Sr₅Si₂N₆ (C2/m)
functional: r2SCAN
energy above the convex hull: 21 meV per atom
cohesive energy: 4.79 eV/atom
density ρ: 4.47 g/cc

Ba₂Ga₄SnGe₃ (P4̄m2)
functional: r2SCAN
real dielectric function ε1(633 nm): 5.1
imaginary part of the dielectric function at 633 nm: 20